Computed values

With r2SCAN on HSE06 geometries, we obtain for a complex of a substitutional germanium impurity at the zirconium site and a substitutional nitrogen impurity at the oxygen site in monoclinic ZrO2 (charge 0, spin 1/2, on the O site with 3 Zr at a mean 2.09 Å, about C1 symmetry, nucleus: Zr with 6 O at 2.03 to 2.27 Å and 1 N at 2.28 Å, 2.28 Å from the atom with the most spin) (remark: this charge is never the stable one) a quadrupolar coupling constant of ⁹¹Zr of 26.4 MHz and a net unpaired spin inside the atomic Voronoi polyhedron of -0.006 electrons. With PBEsol on HSE06 geometries, we obtain for a complex of a substitutional scandium impurity at the hafnium site and a substitutional tantalum impurity at the hafnium site in hafnium zirconium oxide HfZrO4 (space group Pc) (polar orthorhombic phase, Hf and Zr in alternate (001) planes, charge +1, spin 1/2, about C1 symmetry, nucleus: Zr with 7 O at 2.02 to 2.27 Å, 2.27 Å from the atom with the most spin) a quadrupolar coupling constant of ⁹¹Zr of -29.7 MHz and a net unpaired spin inside the atomic Voronoi polyhedron of -0.007 electrons.